Computed values

Compound & Symmetry & System & Functional & Theoretical band gap [eV] \\
\hline
As$_{4}$Mg$_{2}$SiSn & No. 82 & (100) face, 6.0 Å film & LDA & 1.02 \\
AgAu$_{2}$Ca$_{3}$In$_{3}$ & No. 189 & (10$\bar{1}$0) face, 13.7 Å film & HSE06 & 0.00 \\